First-principles data

Formula & Case & Method & Remark & Quadrupole coupling C_Q of ¹⁷O [MHz] \\
\hline
InGaZnO$_{4}$ in the amorphous phase & O atom (bonded to 2 In and 1 Zn; 2.80 Å from the defect) at interstitial H (charge -1; as H on metal; nearest metals Zn at 1.6 Å, Zn at 1.8 Å, Ga at 2.6 Å, Zn at 2.7 Å and In at 3.2 Å) & LAK on r2SCAN geometries & such values missed their lab check; a learned potential made the glass; usually not the lowest form at this charge & 3.77 \\
non-crystalline In–Ga–Zn oxide with [In]:[Ga]:[Zn] = 2:3:1 & O atom (bonded to 3 In; 3.95 Å from the defect) at an O vacancy (charge +2; the missing O was bonded to 1 In and 2 Ga; nearest metals In at 2.2 Å, Ga at 2.2 Å, Ga at 2.3 Å, In at 3.4 Å and Zn at 3.4 Å) & HSE06 on r2SCAN geometries & such values missed their lab check; a learned potential made the glass & 5.69 \\